rigid-ion Morse (force field) run on ZnMgO₂ [Cm], (100) in-plane biaxial strain of +2% finished: strain energy E_s = 3.334 meV atom⁻¹, average in-plane stress (tensile positive) = 1.905 GPa
SevenNet-l3i5 (machine-learned potential) run on BaPbZrHfO6 [Pmm2] finished: formation energy from the elements = -2.9 eV per atom
TPSS run on AlGa₂InAs₄ [Cm] finished: m_e* = 0.03 m_e
HSE06@PBE run on Al₃InO₆ [R3] finished: calculated E_g = 5.4 eV
PET-OMat-S (machine-learned potential) run on Zn₃Cd₂O₅ [Immm], at 4 GPa finished: atomic volume = 12 Å³ per atom
PET-OMAD-S (machine-learned potential) run on SnGaZn₃Pt₃ [Amm2] finished: formation energy from the elements = -0.4 eV per atom
PBE run on Al₃In₃PAs₅ [P3m1] finished: unit-cell edge length a = 4.174 Å, unit cell dimension c = 20.61 Å, crystallographic density D_x = 4.437 g/cc, mean nearest-neighbor separation = 2.507 Å
PBEsol run on NbInCs₄Br₁₂ [R3̄m], -0.8% strain applied along the [112̄0] axis (remark: doubtful) finished: m_e* = 2.44 m_e
SCAN run on Hg3PAs [P-6m2] finished: average DOS within approximately ±0.2 eV of the Fermi level = 0.279 states/eV per atom
PET-OMat-S (machine-learned potential) run on Al₂Mg₃Pd₃ [Pmm2] finished: formation energy from the elements = -0.5 eV per atom
r2SCAN+rVV10 run on AlGaIn₂S₆ [R3], R3 ordering, 12% unlike pairs finished: calculated E_g = 1.5 eV
HSEsol run on KNa2Cl3 [Immm], +3% uniaxial strain along [100] finished: calculated direct gap E_g,dir = 6.198 eV